Simulation summary

Calculations on the Zn_In defect (site 1 of 2) in In3Te4 (R-3m) (1-in-12 replacement) with SG4 (remark: doubtful) yield a mean density of states in a window of roughly ±0.4 eV centred on EF of 0.271 states/eV per atom.
Calculations on Zn3Hg2Se3STe (Pm) with DFT-r2SCAN yield a crystallographic density Dx of 6.378 g/cm3, a mean distance to the closest neighbouring atom of 2.503 Å, an a-axis lattice constant of 7.221 Å, a b of 4.178 Å, a length of lattice vector c of 17.32 Å and a lattice angle β of the conventional cell of 97.90 °.
Calculations on a (0 0 1) slab of GaPdSc (Pnma) (thickness t = 11.2 Å) with DFT-PBEsol yield a mean density of states in a window of roughly ±0.2 eV centred on EF of 0.792 states/eV per atom.
With DFT-HSE06, we obtain for YAgS2 (P3m1) an a-axis lattice constant of 4.032 Å, a length of lattice vector c of 6.675 Å, a crystallographic density Dx of 4.610 g/cm3, a mean distance to the closest neighbouring atom of 2.578 Å and a shortest interatomic contact of 2.478 Å.